First-principles data

KP2 (space group Fd-3m) by r2SCAN meta-GGA (remark: doubtful) => DOS within ~0.2 eV of EF 0.787 states/eV per atom
tetragonal TlS (space group I4/mcm), at 8 GPa by r2SCAN meta-GGA => volume strain εV -16.13 %